{"compound": "magnesium oxide", "system": "complex of Li at the Mg position and H at an interstitial site (Li_Mg–H_i), charge -1, spin 1/2, about C3v symmetry, nucleus: Mg with 6 O at 1.98 to 2.12 Å, 3.62 Å from the atom with the most spin, mean of 3 alike", "method": "HSE", "remark": "this charge is never the stable one; the isotropic part lacks core polarization", "smallest-magnitude principal value of the ²⁵Mg hyperfine tensor [MHz]": -2.35, "magnesium-25 hyperfine interaction along the principal axis of second-strongest coupling [MHz]": -2.41, "largest-magnitude principal value of the ²⁵Mg hyperfine tensor [MHz]": -3.34}